First-principles data

LiTl (Cmce) | r²SCAN | σ_abs/V for a small spherical nanoparticle in water at λ = 400–700 nm 13 μm²/μm³ | σ_abs/V for a small spherical nanoparticle in water at λ = 700–1350 nm 3.2 μm²/μm³
Mo5N6 (P63/mcm, hexagonal) | r²SCAN | σ_abs/V for a small spherical nanoparticle in water at λ = 400–700 nm 11 μm²/μm³ | σ_abs/V for a small spherical nanoparticle in water at λ = 700–1350 nm 2.9 μm²/μm³
La2Pt3 (Immm) | r²SCAN | σ_abs/V for a small spherical nanoparticle in water at λ = 400–700 nm 14 μm²/μm³ | σ_abs/V for a small spherical nanoparticle in water at λ = 700–1350 nm 7.4 μm²/μm³
PbTa3S6 (P63/mcm, hexagonal) | r²SCAN | σ_abs/V for a small spherical nanoparticle in water at λ = 400–700 nm 8.7 μm²/μm³ | σ_abs/V for a small spherical nanoparticle in water at λ = 700–1350 nm 1.3 μm²/μm³
YGa3Al2 (C2/c, monoclinic) | r²SCAN | σ_abs/V for a small spherical nanoparticle in water at λ = 400–700 nm 9.2 μm²/μm³ | σ_abs/V for a small spherical nanoparticle in water at λ = 700–1350 nm 2.9 μm²/μm³
Pd2AuSe3 (P-3m1, trigonal) | r²SCAN | σ_abs/V for a small spherical nanoparticle in water at λ = 400–700 nm 14 μm²/μm³ | σ_abs/V for a small spherical nanoparticle in water at λ = 700–1350 nm 4.1 μm²/μm³
Y3Pd4Ge4 (Immm, orthorhombic) | r²SCAN | σ_abs/V for a small spherical nanoparticle in water at λ = 400–700 nm 13 μm²/μm³ | σ_abs/V for a small spherical nanoparticle in water at λ = 700–1350 nm 5.9 μm²/μm³
GeIrS3 (P21/m) | r2SCAN+rVV10 | σ_abs/V for a small spherical nanoparticle in water at λ = 400–700 nm 10 μm²/μm³ | σ_abs/V for a small spherical nanoparticle in water at λ = 700–1350 nm 3.8 μm²/μm³
AuIn2Se4 (I-4, tetragonal) | r2SCAN+rVV10 | σ_abs/V for a small spherical nanoparticle in water at λ = 400–700 nm 6.6 μm²/μm³ | σ_abs/V for a small spherical nanoparticle in water at λ = 700–1350 nm 12 μm²/μm³
Pd5SnTe (P4/mmm, tetragonal) | r²SCAN | σ_abs/V for a small spherical nanoparticle in water at λ = 400–700 nm 22 μm²/μm³ | σ_abs/V for a small spherical nanoparticle in water at λ = 700–1350 nm 5.5 μm²/μm³
Hf3Zn2Al (P4/mmm, tetragonal) | r²SCAN | σ_abs/V for a small spherical nanoparticle in water at λ = 400–700 nm 15 μm²/μm³ | σ_abs/V for a small spherical nanoparticle in water at λ = 700–1350 nm 5.3 μm²/μm³
LaMgZnGe2 (I-4m2) | r²SCAN | σ_abs/V for a small spherical nanoparticle in water at λ = 400–700 nm 13 μm²/μm³ | σ_abs/V for a small spherical nanoparticle in water at λ = 700–1350 nm 4.6 μm²/μm³
CaYZn10 (Pmmm, orthorhombic) | r²SCAN | σ_abs/V for a small spherical nanoparticle in water at λ = 400–700 nm 12 μm²/μm³ | σ_abs/V for a small spherical nanoparticle in water at λ = 700–1350 nm 6.4 μm²/μm³
Li3AmP2 (P-3m1, trigonal) | r²SCAN | σ_abs/V for a small spherical nanoparticle in water at λ = 400–700 nm 10 μm²/μm³ | σ_abs/V for a small spherical nanoparticle in water at λ = 700–1350 nm 11 μm²/μm³
Sr2Au6ZnAl (C2/m) | r²SCAN | σ_abs/V for a small spherical nanoparticle in water at λ = 400–700 nm 27 μm²/μm³ | σ_abs/V for a small spherical nanoparticle in water at λ = 700–1350 nm 4.5 μm²/μm³
Ca2HgSb (Amm2, orthorhombic) | r2SCAN+rVV10 | σ_abs/V for a small spherical nanoparticle in water at λ = 400–700 nm 12 μm²/μm³ | σ_abs/V for a small spherical nanoparticle in water at λ = 700–1350 nm 7.7 μm²/μm³